When Rh(cyclo[CH2CH2CHCHCH2CHCHCH]) adsorbed on Rh(111) precovered with 4.0 N per nm² (1.01 nm² of surface per periodic cell) is calculated with optB88-vdW//rev-vdW-DF2 (remark: the same calculation in rev-vdW-DF2 missed its lab check on clean surfaces), the energy of formation from Rh(s), CH4(g) and H2(g) is 7.25 eV and the change in E_ads with respect to the pristine surface (positive = less strongly bound) is -0.01 eV. When a silicon monovacancy near the interface of SiO2 with the (110) face of silicon (at a depth of 4.7 Å in the Si from interface 1, site bound to 4 Si, Fermi energy at the Si valence band edge, Si as reference state) is calculated with hybrid DFT (HSE06) (remark: one site in one model; a nearby site is lower; a lower state of another sort isn't counted; not checked against measurements), the E_f (q = +2) is 4.44 eV and the E_f (q = +1) is 4.20 eV. We ran rev-vdW-DF2 on Ru(cyclo[C(C(CH3)2)CHCHC(CH3)CHCH]) adsorbed on Ru(0001) (remark: this method missed its lab check) and found that its energy of formation from Ru(s), CH4(g) and H2(g) is 7.65 eV. When an interstitial O2 molecule in amorphous In-Ga oxide (In:Ga = 3:1) (at a site beside a void where it rests at charge 0 as a triplet O2 molecule, with O bonded to no metal, and O bonded to no metal, Fermi level at the conduction band minimum, against O2 gas) is calculated with hybrid DFT (HSE06) (remark: a learned potential made the glass; not checked against measurements, and a related check on crystals missed; without dispersion; one site in one model), the E_f (q = 0) is 1.25 eV, the E_f (q = -1) is 0.63 eV and the E_f (q = -2) is 0.54 eV. We ran HISS on O interstitial defect in a low-density amorphous InGaZnO4 network (4.75 g cm⁻³) (at a site where it rests at charge 0 as a peroxide ion, with O bonded to Ga at 1.94 Å, Zn at 2.21 Å, and O bonded to Ga at 2.05 Å, In at 2.21 Å, Fermi level at the conduction band minimum, against ½O2) (remark: a learned potential made the glass; not checked against measurements, and a related check on crystals missed; a single hole may be bound too weakly; one site in one model; includes a lasting rearrangement of the glass) and found that its E_f (q = -1) is -0.94 eV. We ran DD-PBE0 on amorphous In2O3 with one O atom replaced by Cl (O site with original O–In bond lengths of 2.06, 2.13, 2.21 and 2.44 Å, E_F at the CBM, referenced to ½Cl2 and ½O2) (remark: a learned potential made the glass; not checked against measurements; one site in one model) and found that its E_f (q = +1) is 1.75 eV. When C substituting for Si close to the interface between SiO2 and 4H-SiC(1-100) (2.0 Å into the 4H-SiC from interface 1, at a site bonded to 4 C, Fermi level at the VBM of 4H-SiC, against graphite and Si) is calculated with HISS (remark: one site in one model; not checked against measurements), the E_f (q = +1) is 4.02 eV, the E_f (q = 0) is 4.81 eV, the E_f (q = -1) is 8.20 eV and the E_f (q = -2) is 12.22 eV. We ran HISS on interstitial O in amorphous In-Ga-Zn-O with an In:Ga:Zn atomic ratio of 3:2:1 (at a site where it rests at charge 0 as a peroxide ion, with O bonded to In at 2.35 Å, In at 2.38 Å, In at 2.44 Å, and O bonded to In at 2.13 Å, In at 2.17 Å, In at 2.43 Å, Fermi level at the conduction band minimum, against ½O2) (remark: a learned potential made the glass; not checked against measurements, and a related check on crystals missed; a single hole may be bound too weakly; one site in one model) and found that its E_f (q = -1) is -0.50 eV.